amorphous SiO₂ with 4.1 OH/nm², reaction PhCOOH → C7H5O2* + H* (by O-H scission, opening one of the surface's Si-O bonds; PhCOOH = benzoic acid), 1.45 nm² slab cell, gas phase at 10 Pa; transition-state theory on HSE06-D3(BJ)//r2SCAN+rVV10 (remark: r2SCAN+rVV10 missed its lab check on sticking probabilities; one patch of a glass that a learned potential made; the slab has a lower form; with estimated vibrations); log10 of the rate constant of the reaction from the adsorbed state in s⁻¹ (250 °C) 0.9